First-principles data

[optPBE-vdW] GaTiSc (space group P4/nmm): R at 589 nm = 49.07 %, index of refraction at 589 nm = 2.757, extinction coefficient k at 589 nm = 2.746, index of refraction at 193 nm = 1.426, extinction coefficient k at 193 nm = 2.514
[BEEF-vdW] PbCo3Ca2 (space group R-3m): total magnetic moment per atom = 0.55 μ_B/atom
[DFT-PBEsol] Au2KCsCl8 (space group C2), SL with (m, n) = (1, 1): ΔHf = -0.99 eV/atom
[DFT-r2SCAN] Sc4Au2ZnAl (space group R-3m): ΔHf = -0.65 eV/atom
[PET-OMAD-S (machine-learned potential)] B8 aluminium arsenide: ΔHf = -0.26 eV/atom; vs lab value: AlAs (F-43m): formation enthalpy -27.8 kcal/mol (298 K)
[DFT-PBEsol] Cd5Cu (space group P4/mmm): mean atomic volume = 18.8 Å3/atom
[TM] PtCeSi (space group I41md): ΔHf = -1.07 eV/atom
[vdW-DF-cx] LaCaTeSe (space group P4/mmm), SL with (m, n) = (1, 1): computed band gap Eg = 0.00 eV
[DFT-r2SCAN] BaSrS6 (space group Pc), 2 + 2 superlattice: ΔHf = -1.25 eV/atom
[DFT-r2SCAN] BiGd4SbO4 (space group P4/mmm), SL with (m, n) = (1, 1): mean atomic volume = 20.6 Å3/atom
[mTASK] Ge2STe (space group Pm): computed band gap Eg = 0.49 eV
[v2-sregTM] AgCuPd4Fe2 (space group P4/mmm), SL with (m, n) = (1, 1): density of states within about 0.4 eV of the Fermi energy = 0.636 states/eV per atom, DOS spin polarization near EF = -51.43 %, maximum site-projected spin moment = 3.057 μB